Calculated properties

At the EAM (force field) level, TiFePd$_{2}$ (I4/mmm) shows a G$_{H}$ of 42.00 GPa, a Young's modulus (Voigt–Reuss–Hill average) of 115.5 GPa, a c$_{11}$ of 177.3 GPa, a c$_{12}$ of 143.8 GPa, a c$_{13}$ of 138.6 GPa and a c$_{33}$ of 187.0 GPa.

According to SevenNet-0 (machine-learned potential), Y3PtCd2 (P-3m1) has a G$_{H}$ of 11.65 GPa, a Young's modulus (Voigt–Reuss–Hill average) of 33.23 GPa, a c$_{11}$ of 89.44 GPa, a c$_{12}$ of 72.71 GPa, a c$_{13}$ of 63.64 GPa and a c$_{33}$ of 97.89 GPa.

According to SevenNet-0 (machine-learned potential), ordered CdS$_{0.75}$Te$_{0.125}$Se$_{0.125}$ (Pm) has a G$_{H}$ of 12.29 GPa, a Young's modulus (Voigt–Reuss–Hill average) of 33.87 GPa, a Poisson's ratio (Voigt–Reuss–Hill average) of 0.378, a v$_{L}$ (polycrystal) of 3.588 km/s, a S-wave velocity of the polycrystalline material of 1.592 km/s and a θ$_{D}$ from elastic constants of 176.6 K.

According to r2SCAN meta-GGA, antiferroelectric potassium cyanide has a G$_{H}$ of 6.22 GPa, a Young's modulus (Voigt–Reuss–Hill average) of 16.69 GPa, a Poisson's ratio (Voigt–Reuss–Hill average) of 0.341, a v$_{L}$ (polycrystal) of 4.020 km/s and a S-wave velocity of the polycrystalline material of 1.974 km/s.